First-principles data

| Crystal | Symmetry | Case | experimental value | Theory | Remark | Result |
|---|---|---|---|---|---|---|
| ScBiAl2O6 | R3 | neutral Sc vacancy, 40-atom cell | - | LAK | - | calculated largest gap near EF 3.341 eV; calculated highest occupied to lowest unoccupied eigenvalue gap 0.136 eV |
| In3P2As | P-3m1 | - | - | DFT-PBEsol | - | length of lattice vector a 3.899 Å; unit cell dimension c 9.618 Å |
| α-MoSi2 | I4/mmm | - | formation enthalpy = -131.9 kJ/mol (298 K) | DFT (LDA) | doubtful: it includes the strain energy of another functional's geometry | formation enthalpy -0.53 eV/atom |
| HfTiCl8 | P2 | vanadium incorporated on the Ti sublattice, 1 of 4 replaced | - | r²SCAN+rVV10 | doubtful: it includes the strain energy of another functional's geometry | substitution energy E_sub 2.21 eV |